First-principles data

r2SCAN meta-GGA gives a sheet of ordered W0.25Mo0.75O3 a hole mass (harmonic mean over directions) of 1.155 m_e. DFT (PBE) predicts that orthorhombic BiF3 (bismuth trifluoride) (space group Pnma, No. 62) (under biaxial strain of -4.5% in the (001) plane, other dimensions fixed) (remark: doubtful) has a hole mass (harmonic mean over directions) of 4.517 m_e. DFT (PBE) gives tetragonal SnZrBa2O6 (space group P4/mmm, No. 123) (remark: doubtful) a hole mass (harmonic mean over directions) of 1.259 m_e. revPBE predicts that monoclinic GeCSi2O8 (space group C2, No. 5) has a hole mass (harmonic mean over directions) of 2.945 m_e.